Calculated properties

crystal  case  method  remark  length of the shortest silicon–cobalt bond [angstrom]  longest Si–Co bond length [angstrom]  minimum Si–Si bond length [angstrom]  upper end of the Si–Si bond-length range [angstrom]  silicon–fluorine bond distance to the adsorbate [angstrom]
clean CoSi<sub>2</sub>(111) surface with Si–Co–Si trilayer termination  surface Si atom (bonded to 3 Co and 3 Si, and to F of the adsorbate; 0.1 Å above the adsorbate-free surface's top heavy atom) beside reacted hexafluorobutadiene (split into C4F5 (on Co and Si) and F (on Si)), surface coverage 0.91 nm⁻²  r2SCAN+rVV10  other products may be lower  2.30  2.32  2.57  2.59  1.60